Calculated properties

## Mg3HgBr8 (R-3m)
r2SCAN+rVV10 shifted to the HSE06 gap results
refractive index n (λ → ∞): 1.93
optical dielectric constant: 3.73
index of refraction at 589 nm: 1.98
long-wavelength refractive-index anisotropy: 0.047
589 nm birefringence: 0.056
Abbe number: 22